crystal & symmetry & system & functional & result & measured \\
\hline
Sc3Mn4Fe14In4Sn14 & Amm2 & - & DFT-r2SCAN & mass density 7.95 g cm⁻³; Fermi-level density of states 0.40 per eV per atom & - \\
TlScW₂O₈ & C2/c & neutral thallium vacancy & DFT-r2SCAN & vacancy-induced change in total magnetic moment 0.00 Bohr magnetons & - \\
inverse spinel copper(II) gallate & Imma & (001) slab & DFT-r2SCAN & surface energy γ 1.17 J/m^2 & - \\
FeIr₄B₂ & P3̄m1 & - & DFT-r2SCAN & ΔHf -0.17 eV atom⁻¹ & - \\
Sc₃Zr₂PbB₈Bi & P3m1 & - & DFT-r2SCAN & ΔHf -0.81 eV atom⁻¹ & - \\
IrCu & P63/mmc & (0001) surface, slab: large & DFT-r2SCAN & r²SCAN adsorption energy of H₂O -0.70 eV; r²SCAN adsorption energy of NH₃ -1.38 eV; r2SCAN adsorption energy difference (H₂O minus NH₃) 0.68 eV & - \\
Zr₃Tl₂B₄ & P6̄m2 & (0001) slab & DFT-r2SCAN & surface energy γ 0.44 J/m^2 & - \\
Mo₃Si₄ & I4/mmm & - & r2SCAN, from the Fermi surface & average plasma frequency 2.34 eV & - \\
ordered ZnTe₀.₈Se₀.₂ & I4̄ & start: r²SCAN & GW (G0W0@r2SCAN) & calculated energy band gap 2.42 eV & - \\
LiCuZnGeS₄ & I4̄ & - & DFT-HSE06 & calculated minimum vertical gap between the valence and conduction bands 2.88 eV; bandgap calculated with spin–orbit coupling (SOC) 2.87 eV & - \\
CuMg₄O₅ & I4/m & - & r2SCAN+rVV10 & ΔHf -2.54 eV atom⁻¹ & - \\
LaCoAl & P4/nmm & - & DFT-r2SCAN & atomic volume 22.3 Å³ per atom & - \\
ordered Ni₂Ge₀.₅Si₀.₅ & P2₁/m & (210) slab, spin-paired calculation & DFT-r2SCAN & surface energy γ 1.64 J/m^2 & - \\
CaAl₄O₇ (calcium dialuminate) & Cmcm & - & DFT-r2SCAN & ΔHf -3.22 eV atom⁻¹ & CaAl4O7 (C2/c): formation enthalpy = -3992.8 kJ/mol (298 K) \\
Gd2VO2Se2 & R-3m & (01-12) surface & DFT-r2SCAN & surface energy γ 0.92 J/m^2 & - \\
Zr₂Ni₃Si₅ & Ibam & (010) slab, spin-paired calculation & DFT-r2SCAN & WF 4.51 eV & - \\